Crystal & Symmetry & System & Theory & Remark & Result \\
\hline
InGaZnO$_4$ in a low-density amorphous state at 4.75 g/cm³ & - & O atom (bonded to 2 Ga and 1 Zn; 3.78 Å from the defect) at an O vacancy holding two H (charge +2; as one H on metal and a hydroxyl; the missing O was bonded to 1 In and 3 Zn; nearest metals Zn at 1.9 Å, In at 1.9 Å, Zn at 2.0 Å, Zn at 3.1 Å and Zn at 3.2 Å) & LAK on r2SCAN geometries & such values missed their lab check; a learned potential made the glass & ¹⁷O quadrupole coupling constant (C_Q) 5.11 MHz \\
polar o-HfO$_2$ with 3.12% of the cations replaced by Ca and 1.56% of the O sites left vacant as compensation & - & (001) film at +1% biaxial strain, one quasi-random Hf31CaO63 cell, lowest unconstrained path found for polarization reversal in 32 formula units & r2SCAN+rVV10 & - & volume per cation at the transition state 34.10 Å^3; calculated band gap (at the transition state) 4.1 eV \\
an O vacancy in amorphous Ga-Zn oxide (Ga:Zn = 2:1) & - & mean over O sites bonded to 2 Ga + 1 Zn & r²SCAN & a learned potential made the glass; not checked against measurements & ΔE relative to the O-site average, q = +2 0.07 eV \\
GaN & - & point defect In$_\text{Ga}$, neutral & r²SCAN & - & In off-site displacement Δr 0.00 Å \\
CH3NC adsorbed on Al/Co-terminated CoAl(110) & - & - & rev-vdW-DF2 & - & d(C_ads–Co_surf), shortest 1.77 Å; d(C_ads–Al_surf), shortest 2.52 Å; d(N_ads–Co_surf), shortest 2.03 Å; longest C-N bond length in the adsorbate 1.44 Å; d_C–H of the adsorbed species 1.10 Å \\
zinc-blende GeSi & F-43m & Pt on Ge's site, ordered model, neutral, 1e20 defects/cm³ & PBEsol (partly with r2SCAN force constants) + T-matrix and Boltzmann transport & the same calculation in r2SCAN missed its lab check; rough, as its electronic state depends on the k-points; the real, disordered material conducts heat much less well; rough, as an atom is too loosely held to be harmonic; the force constants are rough & loss of lattice thermal conductivity (LTC) at 300 K 84 %; excess thermal resistivity at 300 K 47 m K/kW \\
a free-standing (-111) film of 2 cation layers cut from monoclinic (P21/c) Hf0.5Zr0.5O2 & - & Hf and Zr in alternate planes, with 4 × (O replaced by 2 F) on each face per 44 Å² cell & r2SCAN+rVV10 & not checked against measurements; it may have no barrier to the lower form; only metastable; the k-mesh can miss a band edge & ionization energy of the surface with the higher vacuum level 10.13 eV; ionization energy of the surface with the lower vacuum level 9.58 eV; electron affinity (EA) at the higher-vacuum-level face 5.14 eV; electron affinity χ at the face with the lower vacuum level 4.59 eV; calculated band gap (counting any surface states) 5.0 eV \\
reaction C$_4$H$_2$(g) + e⁻ → C$_2$H⁺(g) + C$_2$H⁻(g) + e⁻ & - & parent molecule: butadiyne & r2SCAN-D4//ωB97X-D3(BJ) & not checked against measurements & minimum energy thermochemically required for the reaction at 0 K 15.45 eV \\
Mo_3 cluster on hydroxylated α-Al$_2$O$_3$(0001) with 15.3 bridging OH groups per nm² & - & lowest heaped or upright form & r2SCAN+rVV10 & - & d$_{min}$(Mo-Mo) in the cluster 2.12 Å; nearest-neighbor distance to a surface O atom 2.16 Å; net Bader charge of the cluster 0.08 e; μ$_{spin}$(cluster), Hirshfeld 0.1 μ_B; E$_{adh}$, frozen free-cluster reference (positive = bound) 2.30 eV \\
amorphous SiO2 with 4.1 OH per nm² & - & reaction O-H* + Ru(C6H6)(chd) → O-Ru(C6H6)(chd·H)* (Ru(C6H6)(chd) = (benzene)(1,3-cyclohexadiene)ruthenium) at a full inhibitor layer of bis(dimethylamino)dimethylsilane (bound by SiMe2(NMe2)2 + H* → SiC4H12N* + C2H7N; 2.1 per nm²), less one molecule per cell,, 1.45 nm² cell & optB88-vdW//r2SCAN+rVV10 & not checked against measurements; one patch of a glass that a learned potential made; the reference layer relaxed to a lower form; the slab has a lower form & ΔE$_{rxn}$ (separated reactants → adsorbed products) -0.59 eV \\
monoclinic HfO$_2$ & No. 14 & (F$_\text{i}$–H$_\text{i}$) defect complex, charge +1, spin 1/2, about C1 symmetry, nucleus: H with 1 O at 0.97 Å and 1 Hf at 2.41 Å, part of the defect, 4.39 Å from the atom with the most spin & DD-PBE0 on HSE06 geometries & - & ¹H isotropic hyperfine coupling constant 0.16 MHz; T(¹H) (A∥ = A$_{iso}$ + 2T) 0.82 MHz; spin-up minus spin-down electron count in the atom's Voronoi cell 0.000 electrons \\
SiO$_2$ on the (001) surface of relaxed Si$_{0.75}$Ge$_{0.25}$ & - & Ge atom (bonded to 3 Si at 2.42 to 2.43 Å and 1 Ge at 2.47 Å; 2.3 Å into the Si0.75Ge0.25 from the interface) in a stack & r2SCAN ΔSCF on HSE06 geometries & atoms' shifts narrowly missed their lab check; one small model of the interface; the alloy is an ordered stand-in & Ge 2p XPS peak shift toward higher binding energy from the average position inside the Si$_{0.75}$Ge$_{0.25}$ 0.03 eV \\
Y-substituted GaN in the layered hexagonal phase, kept flat, with Y at 33.3% cation-site occupancy & - & clamped to the wurtzite phase's (0001) plane at +2% biaxial strain, one quasi-random Ga32Y16N48 cell & LDA & not checked against measurements & energy difference from the wurtzite film, E − E$_{film}$(wurtzite) 242.7 meV per formula unit \\
net reaction PtCl2(CO)2(g) + 2SiH4(g) = PtSi(s) + SiCl2(g) + 2CO(g) + 4H2(g) & - & - & r2SCAN+rVV10//rev-vdW-DF2 & this method missed its lab check, putting depositions too far uphill & ΔE$_{el}$ for the reaction -0.29 eV; reaction free energy at 200 °C with each gas at 1 bar -2.93 eV; reaction free energy at 300 °C with each gas at 1 bar -3.43 eV; reaction free energy at 400 °C with each gas at 1 bar -3.93 eV \\
the reaction Ta(HBr)(NH2)Br3* → Ta(NH2)Br3* + HBr* on N-terminated ε-TaN(10-11) & - & - & harmonic transition-state theory on r2SCAN+rVV10//rev-vdW-DF2 & the same calculation in rev-vdW-DF2 missed its lab check on barriers; no saddle was found on the path & log10 of the forward rate coefficient in s⁻¹ at 200 °C 12.8; log10 of the forward rate coefficient in s⁻¹ at 300 °C 13.1; log10 of the forward rate coefficient in s⁻¹ at 400 °C 13.1; log₁₀(k_−1/s⁻¹), reverse step, per site with θ = 1 for each reacting adsorbate, T = 300 °C 3.6 \\
an isolated pair of neutral Ti and Zn atoms & - & lowest electronic state found, head-on collision, by centre-of-mass energy & scalar-relativistic Hartree-Fock & not checked against measurements & distance of closest approach at 3000 eV 0.3593 Å \\
NH$_3$ on pristine rutile-type SnO$_2$(110) & - & coverage 0.78 per nm², intact & RPBE-D3//r2SCAN+rVV10 & depends on the slab's thickness & adsorbate binding energy E$_b$ (more negative = stronger binding) -1.58 eV \\
outward N diffusion at Mo(110) & - & 1.8 N atoms/nm², from its most stable site up to 2.15 Å deep to that on the surface & RPBE on rescaled rev-vdW-DF2 geometries & - & effective barrier for the overall process, ZPE not included 0.23 eV \\
SiH$_3$OC(CH$_3$)(CHC(CH$_3$)(O))(ads) → SiH$_2$OC(CH$_3$)(CHC(CH$_3$)(O))(ads) + H(ads) on Cu(111) & - & - & harmonic transition-state theory on optB88-vdW//rev-vdW-DF2 & the same calculation in rev-vdW-DF2 missed its lab check on barriers; it probably has a faster way to split & log₁₀(k_−1/s⁻¹), reverse step, per site with θ = 1 for each reacting adsorbate, T = 300 °C 7.2; log10 of the probability of reaction per surface impingement from the gas at 300 °C 0.0 \\
GaF$_3$(01$\bar{1}$2), fivefold site & - & reaction Ga* + 3 F* + HCl(g) → Ga vacancy + GaF2Cl(g) + HF(g) at a top Ga atom (originally bonded to 5 F), 2.01 nm² cell & RPBE//r2SCAN+rVV10 & r2SCAN+rVV10 missed its lab check on which materials etch & overall reaction energy, normalised to the number of atoms removed 1.89 eV \\
H-terminated Si(100)-(2×1) (one H per dimer atom) & - & etch step (*Si)2(*SiH)SiF + HF(g) → (*Si)(*SiH)SiF2 + *SiH (HF breaking the Si-Si back bond; biaxially strained by -2%), 1.14 nm² cell & r2SCAN+rVV10 & - & Si-F distance at the transition state (a bond that the reaction forms) 1.94 Å; Si-H distance at the transition state (a bond that the reaction forms) 1.79 Å; fluorine–hydrogen separation in the transition state for the bond that breaks 1.15 Å; scissile Si–Si bond length in the transition-state geometry 2.68 Å; lower-bound value of the transition structure's imaginary frequency 833 cm⁻¹ \\
gas-phase EI fragmentation pathway NbCl$_4$(NCO) + e⁻ → [NbCl$_4$]⁺ + NCO + 2e⁻ & - & - & r2SCAN-D4//ωB97X-D3(BJ) & not checked against measurements & minimum energy thermochemically required for the reaction at 0 K 10.90 eV \\
GaN in the zinc blende structure with beryllium occupying 8.33% of the cation sites and oxygen 8.33% of the anion sites & - & stress-free, one quasi-random Ga44Be4N44O4 cell & LDA & not checked against measurements & energy relative to the wurtzite-type (B4) structure 4.1 meV per formula unit \\
gas-phase reaction Y(vinyl)3 → Y(vinyl)2 + vinyl & - & - & ωB97M(2)//PBE0-D3(BJ) & not checked against measurements & BDE_298 341.4 kJ mol⁻¹ \\